DFT results

Calculations on Co3O5Cl (space group P31m) with r²SCAN+rVV10 yield a calculated min. direct gap of 0.30 eV.
With HSEsol, we obtain for SrCa3S4 (space group C2/m, monoclinic) a calculated min. direct gap of 3.75 eV, a ρ_calc of 2.97 g/cm^3 and an energy above the lowest-energy combination of other phases of 12 meV per atom.
Experimentally, Mg2SiO4 (forsterite, Pnma) has a band gap of 8.7 eV (300 K, normal-incidence specular reflectance). Experimentally, Mg2SiO4 (orthorhombic, Pnma) has a density of 3.21 g/cm³ (298 K). With r²SCAN0, we obtain for Mg2SiO4 (magnesium orthosilicate) (space group Cmc21, orthorhombic) a calculated min. direct gap of 8.35 eV, a ρ_calc of 3.93 g/cm^3 and an energy above the lowest-energy combination of other phases of 205 meV per atom.
With r²SCAN, we obtain for Cs2Li3CrTe4 (space group P21/m) a calculated min. direct gap of 0.38 eV.
With HSE06, we obtain for LiCuPdI6 (space group R3, rhombohedral) a calculated min. direct gap of 1.16 eV.
With HSE06, we obtain for BeInAlTe4 (space group I-4, tetragonal) a calculated min. direct gap of 1.93 eV and a ρ_calc of 5.12 g/cm^3.
Calculations on LiRhSe2 (space group P-3m1, trigonal) with HSE06 yield a calculated min. direct gap of 1.42 eV.
Calculations on AgAuO2 (space group P21/c, monoclinic) with r²SCANh yield a calculated min. direct gap of 1.88 eV, a calculated band gap with SOC of 1.59 eV, a ρ_calc of 9.72 g/cm^3 and an energy above the lowest-energy combination of other phases of -63 meV per atom.
Calculations on CsBaPS4 (space group Pnma, orthorhombic) with HSEsol yield a calculated min. direct gap of 3.42 eV, a ρ_calc of 3.63 g/cm^3 and an energy above the lowest-energy combination of other phases of -39 meV per atom.
With r²SCAN+U, we obtain for V4O9F2 (space group I4mm, tetragonal) a calculated min. direct gap of 1.33 eV.
With PBE, we obtain for SrYbAuAs (space group F-43m, cubic) a calculated min. direct gap of 0.10 eV.
With HSE06, we obtain for InCl (indium(I) chloride) (space group P4/nmm, tetragonal) a calculated min. direct gap of 2.15 eV.